{"compound": "rock-salt AgCl", "system": "at 4 GPa", "observed": "AgCl (Fm-3m) at ambient pressure: density = 5.56 g/cm³ (single crystal, 293 K); AgCl (fcc, Fm-3m) at ambient pressure: a = 5.54 Å", "method": "r2SCAN", "a-axis lattice constant [angstrom]": 5.421, "crystallographic density Dx [g/cm³]": 5.975, "average distance from each atom to its closest neighbor [angstrom]": 2.711, "min. Ag–1NN distance [angstrom]": 2.711, "largest Ag–ligand distance in the first coordination shell [angstrom]": 2.711, "relative change in volume ΔV/V0 [%]": -6.370}